DFT results

Crystal & System & Theory & Remark & Result \\
\hline
a shorted capacitor of polar (Pca21) Hf0.5Zr0.5O2 (111) between Ru(0001) electrodes & 6 cation planes thick, ordered alloy, hcp Ru strained to fit the film, abrupt single-domain model, polarization counted from cubic fluorite, with Mo in place of the metal of the electrode's first plane at its top interface, polarized away from the top interface, at the interface that the polarization points away from & r2SCAN+rVV10 & not checked against measurements & distance from the film's outermost cations to the electrode's first plane 2.84 Å; buckling of the electrode's first plane 0.33 Å; Bader charge of the nearer half of the electrode 2.65 e/nm²; mean Bader charge of the film's outermost O -1.30 e; greatest height of the film's O beyond its outermost cations 1.29 Å \\
short-circuited Co(0001)/wurtzite Al$_{0.67}$Sc$_{0.33}$N(0001)/Co(0001) capacitor & 8 cation planes thick, ordered alloy with zigzag chains of the rarer cation, hcp Co strained to fit the film, abrupt single-domain model, at the interface that the polarization points toward & r2SCAN+rVV10 & not checked against measurements; an electrode reconstructed & distance from the film's outermost cations to the electrode's first plane 2.46 Å; buckling of the electrode's first plane 0.33 Å; Bader charge of the nearer half of the electrode -4.17 e/nm²; mean magnetic moment in the electrode's first plane 1.80 μB; mean Bader charge of the film's outermost N -2.21 e; greatest height of the film's N beyond its outermost cations -0.50 Å \\
a shorted capacitor of polar (Pca21) Hf0.5Zr0.5O2 (001) between Ta-ended TaN(111) electrodes & 8 cation planes thick, ordered alloy, rock-salt TaN strained to fit the film, abrupt single-domain model, polarization counted from cubic fluorite, with 1/2 O removed and 1/2 N added for each outermost cation at its top interface, polarized toward the top interface, at the interface that the polarization points toward & r2SCAN+rVV10 & not checked against measurements; an electrode reconstructed; the film reconstructed here & distance from the film's outermost cations to the electrode's first plane 2.60 Å; buckling of the electrode's first plane 0.29 Å; Bader charge of the nearer half of the electrode 4.98 e/nm²; mean Bader charge of the film's outermost N -1.73 e; mean Bader charge of the film's outermost O -1.34 e; greatest height of the film's N beyond its outermost cations 1.25 Å \\
short-circuited NbN(111)/Al$_{0.86}$Sc$_{0.14}$N(0001)/NbN(111) capacitor with a wurtzite film and Nb-terminated electrodes & 8 cation planes thick, ordered alloy with zigzag chains of the rarer cation, rock-salt NbN strained to fit the film, abrupt single-domain model, at the interface that the polarization points away from & r2SCAN+rVV10 & not checked against measurements & distance from the film's outermost cations to the electrode's first plane 2.57 Å; buckling of the electrode's first plane 0.34 Å; Bader charge of the nearer half of the electrode 5.06 e/nm²; mean Bader charge of the film's outermost N -2.19 e; greatest height of the film's N beyond its outermost cations 0.77 Å \\
a shorted capacitor of polar (Pca21) ZrO2 (001) between Ti-ended TiN(111) electrodes & 8 cation planes thick, rock-salt TiN strained to fit the film, abrupt single-domain model, polarization counted from cubic fluorite, with 1/2 O added and 1/2 H added for each outermost cation at its top interface, polarized away from the top interface, at the interface that the polarization points away from & r2SCAN+rVV10 & not checked against measurements & distance from the film's outermost cations to the electrode's first plane 2.87 Å; buckling of the electrode's first plane 0.19 Å; Bader charge of the nearer half of the electrode 9.80 e/nm²; mean Bader charge of the film's outermost H -0.62 e; mean Bader charge of the film's outermost O -1.36 e; greatest height of the film's H beyond its outermost cations 1.72 Å \\
shorted FeCAP made of (001)-oriented Pca21 Hf$_{0.5}$Zr$_{0.5}$O$_2$ and Mo(110) electrodes & 8 cation planes thick, ordered alloy, bcc Mo strained to fit the film, single domain, polarization counted from cubic fluorite, with Ge in place of all the outermost cations at its top interface, polarized toward the top interface, at the interface that the polarization points toward & r2SCAN+rVV10 & not checked against measurements; an interface reacted & distance from the film's outermost cations to the electrode's first plane 2.40 Å; buckling of the electrode's first plane 0.31 Å; Bader charge of the nearer half of the electrode 5.29 e/nm²; mean Bader charge of the film's outermost O -1.14 e; greatest height of the film's O beyond its outermost cations 1.16 Å \\
RuAl(110)/w-ZnO(0001)/RuAl(110) heterostructure under short-circuit boundary conditions & 8 cation planes thick, CsCl-type RuAl strained to fit the film, abrupt single-domain model, at the interface that the polarization points toward & r2SCAN+rVV10 & not checked against measurements; the electrode is strained by up to 6.2%; an electrode reconstructed & distance from the film's outermost cations to the electrode's first plane 2.40 Å; buckling of the electrode's first plane 0.21 Å; Bader charge of the nearer half of the electrode -0.91 e/nm²; mean Bader charge of the film's outermost O -1.24 e; greatest height of the film's O beyond its outermost cations -0.69 Å \\
tetragonal (P4mm) PbZr$_{0.5}$Ti$_{0.5}$O$_3$(001) sandwiched between short-circuited Ni(001) electrodes & 17 cation planes thick, ending in PbO, ordered alloy, fcc Ni strained to fit the film, single domain, at the interface that the polarization points toward & r2SCAN+rVV10 & not checked against measurements; an interface reacted & distance from the film's outermost cations to the electrode's first plane 2.21 Å; buckling of the electrode's first plane 0.48 Å; Bader charge of the nearer half of the electrode -0.54 e/nm²; mean magnetic moment in the electrode's first plane 0.64 μB; mean Bader charge of the film's outermost O -1.20 e; greatest height of the film's O beyond its outermost cations -0.21 Å \\